CrSnSe2 in R-3m | r2SCAN with spin–orbit coupling | magnetic anisotropy constant: 0.68 MJ/m³ | magnetic anisotropy energy: 0.41 meV per magnetic atom